regular Si-Si bond with added H and Cl near the interface of SiO2 on Si(001) (model 2), z = 1.9 Å into Si, with z = 0 at interface 1; HISS (remark: one site in one model; one charge is only metastable; the same calculation in HSE06 missed its lab check); Fermi energy relative to the Si VBM at which charge states +2 and +1 are equally stable -0.23 eV; Fermi energy relative to the Si VBM at which charge states +2 and 0 are equally stable -0.86 eV; Fermi energy relative to the Si VBM at which charge states +1 and 0 are equally stable -1.50 eV
N-vacancy defect near the interface between Si3N4 and Si(111), 3.6 Å deep in the a-Si3N4 layer measured from interface 2, bonded to 3 Si; TASK (remark: one site in one model; one charge is only metastable; the glass itself may hold the carrier; the carrier is trapped on other atoms nearby; not converged with the cell's size; the same calculation in HSE06 missed its lab check); Fermi energy relative to the Si VBM at which charge states +3 and +2 are equally stable -0.13 eV
O vacancy near the interface of HfO2/SiO2 on Si(001), bottom Si(001)/a-SiO2 interface #4, 0.9 Å into the a-SiO2, site bonded to 2 Si; r2SCAN (remark: one site in one model; a metastable level in HSE06; not converged with the cell's size; the same calculation in HSE06 missed its lab check); Fermi energy relative to the Si VBM at which charge states +2 and +1 are equally stable 0.01 eV
O vacancy with added 2 H near the interface of Si4O5N2 on Si(001), distance from interface 1 into the amorphous Si4O5N2: 0.3 Å; HSE06 (remark: one site in one model; a metastable level; the passivant doesn't stay bonded at the defect; this method missed its lab check); Fermi energy relative to the Si VBM at which charge states +2 and +1 are equally stable 0.21 eV